Simulation summary

At the HSE level, PdNi4Cu4 (space group I4/mmm) shows a computed VBM–CBM gap of 0.0 eV.
At the HSE level, a substitutional Lu impurity at the La site in LaCN2F (space group Cmcm) (1 out of 6) shows a ΔE_sub of 0.8 eV.